amorphous oxide with a metal composition of In:Ga:Zn = 5:1:6, Zn atom (bonded to 4 O; 3.99 Å from the defect) at interstitial H (charge -1; as H on metal; nearest metals Zn at 1.6 Å, Zn at 1.9 Å, In at 2.0 Å, Zn at 2.2 Å and In at 3.4 Å) by DFT-r2SCAN (remark: not checked against measurements; a learned potential made the glass; usually not the lowest form at this charge; without the cell's charged background, about 0.2 eV higher per unit of positive charge; with the core hole its sign may differ) -> ΔE$_B$(Zn 1s, initial state) with respect to the pristine-film Zn average -0.05 eV, defect-induced initial-state shift in the Zn 1s binding energy of the same atom -0.18 eV